First-principles data

## the aqueous equilibrium [Ta(C2O4)2(OH)2(H2O)]⁻ + C2H2O4 ⇌ [Ta(C2O4)3(H2O)2]⁻ + H2O, ligand, in any protonation state: oxalate
r²SCAN-D4/SMD//B3LYP-D4 with 12 explicit outer waters results
remark: not checked against measurements, and ωB97M-V/SMD's mean absolute error on binding constants is 2.5 log units; a species may have a lower form
decimal logarithm of the equilibrium constant K at 25 °C: 2.2

## bare Si(100) slab with p(2×2) dimer buckling, Cl atom (in Cl4Ta; bonded to Ta; one of 3 alike) of reacted TaCl5 (split into Cl4Ta (on Si) and Cl (on Si)), coverage 0.85 per nm²
r²SCAN ΔSCF on r²SCAN+rVV10 geometries results
remark: not checked against measurements; other products may be lower
ΔBE_i(Cl 2p3/2) vs. gas-phase TaCl5 (Cl bonded to Ta), mean over 5 such atoms: 0.14 eV

## gaseous AlI2, name: aluminium diiodide
binary-encounter-Bethe (BEB) theory on G0W0 levels//ωB97X-D3(BJ) results
remark: not checked against measurements
total ionisation cross section σ_ion for 70 eV electrons: 14.2 Å²
total ionisation cross section σ_ion for 100 eV electrons: 12.8 Å²
total ionisation cross section σ_ion for 200 eV electrons: 9.03 Å²
total ionisation cross section σ_ion for 500 eV electrons: 4.85 Å²
total ionisation cross section σ_ion for 1000 eV electrons: 2.84 Å²

## Si vacancy with added H near the interface of SiO2 on the polar faces of 4H-SiC, 0.7 Å into the 4H-SiC from interface 1, the Si face, (0001), of 4H-SiC against SiO2
TASK results
remark: one site in one model; a metastable level in HSE06; includes a wider rearrangement of the stack; a broken-symmetry spin state; the same calculation in HSE06 missed its lab check
position of the +1/0 charge transition level relative to the valence-band maximum of 4H-SiC: 0.23 eV

## bimolecular gas-phase exchange Sc(CH3)2Br + Al(CH3)3 → Sc(CH3)3 + Al(CH3)2Br
PW6B95-D3(BJ)//ωB97X-D3(BJ) results
remark: not checked against measurements
enthalpy change from reactants to products at 298 K: 70.2 kJ mol⁻¹

## gaseous PtCpMe3, name: (cyclopentadienyl)trimethylplatinum
G0W0@ωB97X-D3(BJ)//ωB97X-D3(BJ) results
remark: not checked against measurements
binding energy of occupied level 1 counted down from the HOMO, degenerate levels counted once: 8.1 eV
binding energy of occupied level 2 counted down from the HOMO, degenerate levels counted once: 9.3 eV
binding energy of occupied level 3 counted down from the HOMO, degenerate levels counted once: 10.0 eV
binding energy of occupied level 4 counted down from the HOMO, degenerate levels counted once: 10.5 eV
binding energy of occupied level 5 counted down from the HOMO, degenerate levels counted once: 11.9 eV
binding energy of occupied level 6 counted down from the HOMO, degenerate levels counted once: 12.9 eV

## gadolinium- and titanium-doped Pca2_1 Hf0.5Zr0.5O2 with the two dopants on 6.25% and 3.12% of the cation sites respectively and 1.56% of the O sites vacant for charge compensation, stress-free, one quasi-random Zr15Hf14Gd2TiO63 cell
hybrid DFT (HSE06) results
remark: not checked against measurements; 4f levels left out
computed energy gap (counting any defect levels): 4.48 eV

## HfF4(100), ligand transfer F* + Ga(CH3)3 → CH3* + GaF(CH3)2, which hands CH3 to a top Hf atom (originally bonded to 6 F), 1.52 nm² cell
HSE06-D3(BJ)//r²SCAN+rVV10 results
remark: r2SCAN+rVV10 missed its lab check on barriers; a lower path may exist
activation energy Ea, referenced to the adsorbed state: 0.12 eV
transition-state energy vs. reactants at infinite separation: -0.82 eV
backward barrier from the adsorbed product state: 0.19 eV

## amorphous 3:2:1 indium-gallium-zinc oxide, H atom (neighbours Ga at 1.64 Å (which has 4 O), Zn at 1.68 Å (3 O); nearest O at 2.43 and 2.59 Å) at an O vacancy holding one H (charge 0; as H on metal; the missing O was bonded to 1 In, 1 Ga and 2 Zn; nearest metals Zn at 1.9 Å, Ga at 1.9 Å, Zn at 2.4 Å, In at 2.4 Å and Ga at 2.6 Å)
DFT (r2SCAN) results
remark: a learned potential made the glass; this form is never the stable one in HSE06
s-orbital spin population in the atom's PAW sphere: 0.004 electrons

## Pd2Si (P-62m), tantalum interstitial (Ta_i)
PBEsol on r²SCAN geometries results
remark: not checked against measurements
heat of solution of Ta from bulk tantalum: 1.52 eV

## FSG (SiOF) with 7 at.% F (modeled as Si36F8O68), reaction Si-O + H2S → Si-SH + H-O of one molecule with one Si-O bond, at one 1.63 Å bond picked for a low product, with the attacked Si bonded to 4 O, and the leaving O to 2 Si at an angle of 128° to the bond
r²SCAN+rVV10 results
remark: the glass is a bond-switching model; rough, as the saddle's unstable mode wasn't resolved
ZPE correction to the TS energy (relative to the gas-phase molecule and the empty glass): 0.14 eV

## m-ZrO2, complex of a germanium-on-zirconium substitution and a germanium-on-zirconium substitution (GeZr–GeZr), charge +1, spin 1/2, about Ci symmetry, nucleus: Zr with 7 O at 2.05 to 2.30 Å, 4.52 Å from the atom with the most spin, mean of 2 alike
hybrid DFT (HSE06) results
remark: the isotropic part is numerically unsure by about 3 MHz; the isotropic part lacks core polarization
isotropic hyperfine parameter a for zirconium-91: -0.54 MHz

## an adlayer of EtCp on Al/Ru-terminated RuAl(110), 1.01 nm² cell
r²SCAN+rVV10//rev-vdW-DF2 results
remark: not checked against measurements; the slab's lower magnetic state isn't used
E_f per adsorbate at 1.0 nm⁻² (average, referenced to CH4(g) and H2(g)): 5.86 eV
E_f per adsorbate at 2.0 nm⁻² (average, referenced to CH4(g) and H2(g)): 6.05 eV
E_f per adsorbate at 3.0 nm⁻² (average, referenced to CH4(g) and H2(g)): 6.30 eV
E_f per adsorbate at 3.9 nm⁻² (average, referenced to CH4(g) and H2(g)): 6.46 eV

## amorphous In-Ga-Zn oxide (In:Ga:Zn = 1:1:2), O atom (bonded to 1 Ga and 2 Zn; to 1 Ga and 3 Zn without the defect; 2.87 Å from the defect) at an O vacancy holding two H (charge 0; as two H on metals; the missing O was bonded to 1 In, 1 Ga and 2 Zn; nearest metals In at 2.1 Å, Zn at 2.1 Å, Zn at 2.1 Å, Ga at 2.5 Å and Zn at 3.4 Å)
DFT (r2SCAN) results
remark: such values missed their lab check; a learned potential made the glass
¹⁷O C_Q: 5.75 MHz
EFG tensor asymmetry: 0.51

## cuprite (Cu2O), hydrogen interstitial (H_i), charge 0, D2d symmetry
HSE06 at r²SCAN's lattice results
mean separation of the defect's hydrogen atom from 4 neighbouring copper atoms: 1.816 Å

## amorphous 1:3:6 indium-gallium-zinc oxide, Zn atom (neighbours O at 1.88, 1.93 and 1.99 Å; nearest metal Zn at 2.73 Å; 3.28 Å from the defect) at an O vacancy (charge +2; the missing O was bonded to 2 Ga and 1 Zn; nearest metals Ga at 1.8 Å, Zn at 1.9 Å, Ga at 2.7 Å, In at 3.1 Å and Zn at 3.1 Å)
LAK on r²SCAN geometries results
remark: such values missed their lab check; a learned potential made the glass
⁶⁷Zn quadrupole coupling C_Q (eQV_zz/h): 40.2 MHz
EFG tensor asymmetry: 0.76

## O vacancy in the interfacial region between HfO2 and the Ga-terminated GaAs(001) substrate, 0.4 Å into the amorphous HfO2 from interface 2, the lower cation-terminated (001) face of GaAs against HfO2, at a site bonded to 2 Ga + 1 Hf, Fermi level at the VBM of GaAs, against O2 molecules
hybrid DFT (HSE06) results
remark: one site in one model; a lower structure may be missing; not checked against measurements
E_f (q = +2): 3.82 eV

## amorphous 1:4:1 indium-gallium-zinc oxide, In atom (bonded to 6 O; to 5 O without the defect; 3.84 Å from the defect) at an O vacancy (charge 0; the missing O was bonded to 1 In, 1 Ga and 1 Zn; nearest metals Ga at 1.5 Å, In at 1.8 Å, Zn at 2.5 Å, Ga at 3.3 Å and Ga at 3.5 Å)
DFT (r2SCAN) results
remark: not checked against measurements; a learned potential made the glass; with the core hole its sign may differ
In 1s binding energy shift without final-state effects, relative to the In average in the defect-free film: 0.36 eV
ΔEB(In 1s, initial state) with respect to the same site in the defect-free cell: 0.15 eV

## interstitial tin impurity in amorphous hydrogenated silicon-rich nitride (SiN:H, 13% H), charge +4, Fermi level at mid-gap, mean over cells' lowest sites
r²SCAN+rVV10 on r²SCAN geometries results
remark: not checked against measurements; the glass is a bond-switching model; charge or spin leaves the guest in some cells
incorporation energy with respect to bulk Sn: 6.93 eV
solution energy with a gas-phase Sn atom as reference: 3.55 eV

## clean In0.5Ga0.5As(110) surface, etch step *Ga + *AsH2 + HCl(g) → *Ga-Cl + AsH3(g) (HCl turning AsH2 into AsH3, with its Cl going to Ga; once the site has reacted with 2 HCl), 1.46 nm² cell
RPBE//r²SCAN+rVV10 results
remark: not checked against measurements; a better way to the gas may need less; includes a rearrangement after desorption; the alloy is an ordered stand-in
desorption energy E_des of the volatile product: -1.13 eV

## the reaction Si2H6* → 2 SiH3* on Ru(0001) precovered with 1.9 acac per nm², 1.59 nm² cell, acac: acetylacetonate
optB88-vdW//rev-vdW-DF2 results
remark: the same calculation in rev-vdW-DF2 missed its lab check on clean surfaces' barriers; an adsorbate has partly split; it may split as it lands; the barrier may be too high, as the path starts above the reactants' lowest state; an earlier saddle may be higher
activation barrier relative to the adsorbed reactant: 0.90 eV

## β-Si3N4, complex of a hafnium-on-silicon substitution and the nitrogen vacancy (HfSi–VN), on the N site with 3 Si neighbours at a mean 1.73 Å, net spin 0 μB at charge +1 and 1 μB at charge 0
DD-r²SCAN results
offset ΔQ of the potential energy curve minima for charge states +1 and 0: 2.19 amu^½ Å
max. atomic displacement, +1/0: 0.15 Å

## zinc-blende GaAs (F-43m), iron interstitial (Fe_i), charge +2, spin 2, about C3v symmetry, nucleus: Ga with 4 As at 2.43 to 2.52 Å and 1 Fe at 3.00 Å, 3.0 Å from the atom with the most spin, mean of 3 alike
r²SCAN on HSE06 geometries results
Voronoi spin population of the atom: -0.004 electrons

## bare Ni(111), ordered monolayer of the alcohol C10H5F17O (R-OH → RO* + ½ H2, R = 1H,1H,2H,2H-perfluorodecyl), 3.21 molecules per nm², 1 per cell
optB88-vdW on rev-vdW-DF2 geometries results
remark: not checked against measurements; noisy by about 0.05 eV
bare-substrate work function: 5.38 eV